{"compound": "K2AgBiCl6", "space_group": "Fm-3m, No. 225", "method": "r²SCAN+rVV10", "net magnetization [μB per atom]": 0.0}
{"compound": "Be3B2O3N2", "space_group": "Pmn21, No. 31", "method": "DFT-PBE", "calculated bandgap energy [eV]": 4.6}
{"compound": "Ta2NbNi9", "space_group": "I4/mmm", "method": "DFT-r2SCAN", "formation enthalpy [eV/atom]": -0.3}
{"compound": "Mn7O12", "space_group": "P-1, No. 2", "method": "r²SCAN+U", "maximum magnetic moment on an individual atom [Bohr magnetons]": 4.10, "magnetization [T]": 1.41}
{"compound": "BaSr2Hf2O7", "space_group": "I4/mmm", "method": "DFT-PBE", "formation enthalpy [eV/atom]": -3.2}
{"compound": "LaAgAu", "space_group": "Imm2, No. 44", "method": "DFT-r2SCAN", "density ρ [g/cm3]": 10.15, "cohesive energy of the solid [eV/atom]": 4.03, "total DOS at the Fermi energy [per eV per atom]": 0.754}
{"compound": "NaWPN4", "space_group": "I-4, No. 82", "method": "DFT-PBE", "net magnetization [μB per atom]": 0.0}
{"compound": "Mn2WO5", "space_group": "I41/amd, No. 141", "method": "r²SCAN+U", "average volume per atom [Å3/atom]": 14}